Simulation summary

Crystal	System	Method	Remark	Result
gaseous Mo(EtCp)	name: (ethylcyclopentadienyl)molybdenum	binary-encounter-Bethe (BEB) theory on G0W0 levels//ωB97X-D3(BJ)	not checked against measurements	k_iz (Maxwellian, T_e = 2 eV) 2.8e-15 m³/s; k_iz (Maxwellian, T_e = 3 eV) 1.3e-14 m³/s; k_iz (Maxwellian, T_e = 5 eV) 5.7e-14 m³/s; k_iz (Maxwellian, T_e = 10 eV) 2.2e-13 m³/s
gaseous NiMe	name: methylnickel	binary-encounter-Bethe (BEB) theory on G0W0 levels//ωB97X-D3(BJ)	not checked against measurements	k_iz (Maxwellian, T_e = 2 eV) 3.9e-16 m³/s; k_iz (Maxwellian, T_e = 3 eV) 2.4e-15 m³/s; k_iz (Maxwellian, T_e = 5 eV) 1.3e-14 m³/s; k_iz (Maxwellian, T_e = 10 eV) 5.7e-14 m³/s
gaseous TiF(NH2)	name: amidofluorotitanium	binary-encounter-Bethe (BEB) theory on G0W0 levels//ωB97X-D3(BJ)	not checked against measurements	k_iz (Maxwellian, T_e = 2 eV) 5.1e-16 m³/s; k_iz (Maxwellian, T_e = 3 eV) 2.9e-15 m³/s; k_iz (Maxwellian, T_e = 5 eV) 1.4e-14 m³/s; k_iz (Maxwellian, T_e = 10 eV) 6.2e-14 m³/s
gaseous BrF4	name: bromine tetrafluoride	binary-encounter-Bethe (BEB) theory on G0W0 levels//ωB97X-D3(BJ)	not checked against measurements	k_iz (Maxwellian, T_e = 2 eV) 2.7e-17 m³/s; k_iz (Maxwellian, T_e = 3 eV) 4.2e-16 m³/s; k_iz (Maxwellian, T_e = 5 eV) 4.6e-15 m³/s; k_iz (Maxwellian, T_e = 10 eV) 3.6e-14 m³/s
gaseous GeH3(hmds)	name: (bis(trimethylsilyl)amino)germane	binary-encounter-Bethe (BEB) theory on Hartree-Fock orbitals with an ωB97M-V threshold	not checked against measurements	k_iz (Maxwellian, T_e = 2 eV) 5.8e-16 m³/s; k_iz (Maxwellian, T_e = 3 eV) 5e-15 m³/s; k_iz (Maxwellian, T_e = 5 eV) 3.6e-14 m³/s; k_iz (Maxwellian, T_e = 10 eV) 2e-13 m³/s
gaseous Hf(NiPr2)(OMe)3	name: (diisopropylamido)trimethoxohafnium	binary-encounter-Bethe (BEB) theory on G0W0 levels//ωB97X-D3(BJ)	not checked against measurements	k_iz (Maxwellian, T_e = 2 eV) 1.1e-15 m³/s; k_iz (Maxwellian, T_e = 3 eV) 8.4e-15 m³/s; k_iz (Maxwellian, T_e = 5 eV) 5.3e-14 m³/s; k_iz (Maxwellian, T_e = 10 eV) 2.7e-13 m³/s
gaseous FeCp(CO)	name: carbonyl(cyclopentadienyl)iron	binary-encounter-Bethe (BEB) theory on Hartree-Fock orbitals with an ωB97M-V threshold	not checked against measurements	k_iz (Maxwellian, T_e = 2 eV) 7.7e-16 m³/s
gaseous W(NH2)3	name: triamidotungsten	binary-encounter-Bethe (BEB) theory on G0W0 levels//ωB97X-D3(BJ)	not checked against measurements	k_iz (Maxwellian, T_e = 2 eV) 1.3e-15 m³/s; k_iz (Maxwellian, T_e = 3 eV) 7e-15 m³/s; k_iz (Maxwellian, T_e = 5 eV) 3.3e-14 m³/s; k_iz (Maxwellian, T_e = 10 eV) 1.3e-13 m³/s
gaseous n-Si4H10	name: tetrasilane	binary-encounter-Bethe (BEB) theory on G0W0 levels//ωB97X-D3(BJ)	not checked against measurements	k_iz (Maxwellian, T_e = 2 eV) 5.3e-16 m³/s; k_iz (Maxwellian, T_e = 3 eV) 4.6e-15 m³/s; k_iz (Maxwellian, T_e = 5 eV) 3e-14 m³/s; k_iz (Maxwellian, T_e = 10 eV) 1.5e-13 m³/s
gaseous Mg(OH)(OiPr)	name: hydroxo(isopropoxo)magnesium	binary-encounter-Bethe (BEB) theory on G0W0 levels//ωB97X-D3(BJ)	not checked against measurements	k_iz (Maxwellian, T_e = 2 eV) 3.7e-16 m³/s; k_iz (Maxwellian, T_e = 3 eV) 3.1e-15 m³/s; k_iz (Maxwellian, T_e = 5 eV) 2e-14 m³/s; k_iz (Maxwellian, T_e = 10 eV) 1.1e-13 m³/s
gaseous c-C4H7F	name: fluorocyclobutane	binary-encounter-Bethe (BEB) theory on G0W0 levels//ωB97X-D3(BJ)	not checked against measurements	k_iz (Maxwellian, T_e = 2 eV) 1.2e-16 m³/s; k_iz (Maxwellian, T_e = 3 eV) 1.4e-15 m³/s; k_iz (Maxwellian, T_e = 5 eV) 1.1e-14 m³/s; k_iz (Maxwellian, T_e = 10 eV) 6.7e-14 m³/s
gaseous ZnCl2(py)	name: dichloro(pyridine)zinc	binary-encounter-Bethe (BEB) theory on G0W0 levels//ωB97X-D3(BJ)	not checked against measurements	k_iz (Maxwellian, T_e = 2 eV) 4.9e-16 m³/s; k_iz (Maxwellian, T_e = 3 eV) 4.3e-15 m³/s; k_iz (Maxwellian, T_e = 5 eV) 2.8e-14 m³/s; k_iz (Maxwellian, T_e = 10 eV) 1.5e-13 m³/s
gaseous LaCl3(CO)	name: carbonyltrichlorolanthanum	binary-encounter-Bethe (BEB) theory on Hartree-Fock orbitals with an ωB97M-V threshold	not checked against measurements	k_iz (Maxwellian, T_e = 2 eV) 3.5e-16 m³/s; k_iz (Maxwellian, T_e = 3 eV) 3.3e-15 m³/s; k_iz (Maxwellian, T_e = 5 eV) 2.3e-14 m³/s; k_iz (Maxwellian, T_e = 10 eV) 1.2e-13 m³/s
gaseous Fe(OH)2	name: dihydroxoiron	binary-encounter-Bethe (BEB) theory on G0W0 levels//ωB97X-D3(BJ)	not checked against measurements	k_iz (Maxwellian, T_e = 2 eV) 1.7e-16 m³/s; k_iz (Maxwellian, T_e = 3 eV) 1.4e-15 m³/s; k_iz (Maxwellian, T_e = 5 eV) 9.6e-15 m³/s; k_iz (Maxwellian, T_e = 10 eV) 5e-14 m³/s
gaseous SiEt4	name: tetraethylsilane	binary-encounter-Bethe (BEB) theory on G0W0 levels//ωB97X-D3(BJ)	not checked against measurements	k_iz (Maxwellian, T_e = 2 eV) 5.7e-16 m³/s; k_iz (Maxwellian, T_e = 3 eV) 5.2e-15 m³/s; k_iz (Maxwellian, T_e = 5 eV) 3.6e-14 m³/s; k_iz (Maxwellian, T_e = 10 eV) 2e-13 m³/s
gaseous Sc(SiH3)Cl2	name: dichloro(silyl)scandium	binary-encounter-Bethe (BEB) theory on G0W0 levels//ωB97X-D3(BJ)	not checked against measurements	k_iz (Maxwellian, T_e = 2 eV) 4.5e-16 m³/s; k_iz (Maxwellian, T_e = 3 eV) 3.8e-15 m³/s; k_iz (Maxwellian, T_e = 5 eV) 2.5e-14 m³/s; k_iz (Maxwellian, T_e = 10 eV) 1.2e-13 m³/s